{"formula": "SiTaTi", "sg": "#129", "xc": "PBEsol", "remark": "without LO-TO splitting", "highest-frequency Γ mode without LO–TO splitting [cm-1]": 389}